Computed values

compound; space group; case; method; result
Zr3IrN; Cmcm; 193Ir Mössbauer spectrum; DFT (r2SCAN); Ir isomer shift relative to Ir metal 2.12 mm/s
YIrAl4; Pmma; 193Ir Mössbauer spectrum; DFT (r2SCAN); Ir isomer shift relative to Ir metal 0.80 mm/s
CaTaVIr2; I-4m2; 193Ir Mössbauer resonance; DFT (r2SCAN); Ir isomer shift relative to Ir metal 2.91 mm/s
Nb3Ir2Pd; P4/mmm; 193Ir Mössbauer resonance; DFT (r2SCAN); Ir isomer shift relative to Ir metal 1.13 mm/s
Mo2Rh9Ir; P-1; 193Ir Mössbauer resonance; DFT (r2SCAN); Ir isomer shift relative to Ir metal 0.89 mm/s
ThCr2Si2-type YbIr2Si2; -; 193Ir Mössbauer resonance; DFT (r2SCAN); Ir isomer shift relative to Ir metal -0.05 mm/s
Zr3IrAu2Zn3; P-62m; 193Ir Mössbauer spectrum; DFT (r2SCAN); Ir isomer shift relative to Ir metal 0.04 mm/s
La4Ir2Ag; R-3m; 193Ir Mössbauer resonance; r2SCAN+rVV10; Ir isomer shift relative to Ir metal 3.77 mm/s
Li5IrO6; C2/m; 193Ir Mössbauer resonance; DFT (r2SCAN); Ir isomer shift relative to Ir metal 1.65 mm/s
CaIrGa4; Cmcm; 193Ir Mössbauer resonance; DFT (r2SCAN); Ir isomer shift relative to Ir metal 0.61 mm/s
FeGaIrO6; P-31c; 193Ir Mössbauer resonance; DFT (r2SCAN); Ir isomer shift relative to Ir metal 0.74 mm/s
LaRhIrAl5; Imm2; 193Ir Mössbauer resonance; DFT (r2SCAN); Ir isomer shift relative to Ir metal 1.23 mm/s
Sc2IrPt; Fm-3m; 193Ir Mössbauer spectrum; DFT (r2SCAN); "Ir isomer shift relative to Ir metal 1.67 mm/s; quadrupole splitting (QS) at the Ir site 0.00 mm/s"
CoNiRhIr; R3m; 193Ir Mössbauer resonance; DFT (r2SCAN); Ir isomer shift relative to Ir metal 0.68 mm/s
Mg2Ir2PdZn5; P4/mbm; 193Ir Mössbauer resonance; DFT (r2SCAN); Ir isomer shift relative to Ir metal 0.01 mm/s
Mg2IrIn; P4/mmm; 193Ir Mössbauer spectrum; DFT (r2SCAN); Ir isomer shift relative to Ir metal -0.20 mm/s